amorphous In-Ga oxide (In:Ga = 1:5), Ga atom (bonded to 4 O at 1.82 to 1.91 Å), defect-free, quenched sample 5 by r²SCAN with semicore states (remark: such values missed their lab check; a learned potential made the glass) → ⁷¹Ga NMR quadrupolar coupling parameter C_Q 17.7 MHz
amorphous Ga-Zn oxide (Ga:Zn = 2:1), Ga atom (bonded to 4 O at 1.83 to 1.87 Å) (the higher in coupling of 2 such), defect-free, quenched sample 5 by LAK on r²SCAN geometries (remark: such values missed their lab check; a learned potential made the glass) → ⁷¹Ga NMR quadrupolar coupling parameter C_Q 14.3 MHz